compound & space group & case & method & valence band maximum below the vacuum level [eV] \\
\hline
MgHg2Zn2Te5 & R3m & (11-20)-oriented surface, 4.5 Å film & MS0 & 5.45 \\
LaH2Cl & - & neutral missing hydrogen atom (VH) (6-fold site) in a sheet, 72-atom cell & r2SCAN+D3(BJ) & 4.89 \\
MgCdHg2Te4 & R3m & (11-20) surface, 4.6 Å film & DFT-HSE06 & 5.74 \\
Cs2OsO2Cl4 & I4/mmm & (100)-oriented surface, 3.6 Å film & DFT-r2SCAN & 5.98 \\
In2PSb & Cm & (010)-oriented surface, 4.4 Å film & DFT-r2SCAN & 5.26 \\
In3AlN3P & P3m1 & (11-20)-oriented surface, 7.1 Å film & DFT-r2SCAN & 5.14 \\
K2MgGeSe4 & I-42m & (100) surface, 11.9 Å film & DFT-r2SCAN & 6.04 \\
Ga5P3As2 & C2 & (100) surface, 8.7 Å film & HSE06@PBE & 5.09 \\
MgYAlGe2 & P3m1 & (11-20)-oriented surface, 8.5 Å film & r2SCAN+SOC & 3.87 \\
Ba2GeNAs & P21/m & (010)-oriented surface, 10.4 Å film & optPBE-vdW & 3.19 \\
ZnMoN2 & P63mc & (11-20)-oriented surface, 7.2 Å film & SG4 & 3.83 \\
Ge3Si & Pmm2 & (010)-oriented surface, 6.5 Å film, hydrogen-capped & DFT-PBEsol & 4.47 \\